Computed values

BaPtAs2 (P2/m) by r2SCAN+rVV10 => volume 25.0 A^3/atom
K3NaPu2Se6 (C2/m) by HSE06 => calculated smallest valence-to-conduction band separation at the same k-point 1.42 eV
BiFeO4 (Cmmm) by r2SCAN+U => modulus of the Fe atomic spin moment with SO coupling 4.00 Bohr magnetons
ordered AgGa0.5Al1.5 (P21/m) by r²SCAN => bare Drude plasma energy 5.65 eV, minimum Drude plasma frequency over polarization directions 4.54 eV, lowest plasmon energy ħω_pl 12.88 eV, plasmonic FOM (−Re ε/Im ε) at 633 nm 0.42, solar absorptance αs (opaque) 27 %, T_vis of a 10 nm film 11 %
Y4Zr (I4/m) by r²SCAN => Y–Y nearest-neighbor distance 3.46 Å, minimum yttrium–zirconium bond distance d_min 3.49 Å
LaY3Al8 (R3m) by r²SCAN => shear modulus G 60.1 GPa, modulus of elasticity 144 GPa, ν 0.20, mass per unit volume 4.14 g/cm³, K 80.2 GPa, universal anisotropy index A^U 0.09
Ti3Pt2In3 (P-62m) by r²SCAN => electronic density of states at the Fermi level N(EF) 0.34 per eV per atom
Sr7Al3N2 (Cmmm) by r²SCAN => minimum strontium–nitrogen bond distance d_min 2.45 Å, Al–Al nearest-neighbor distance 3.00 Å, minimum strontium–aluminum bond distance d_min 3.42 Å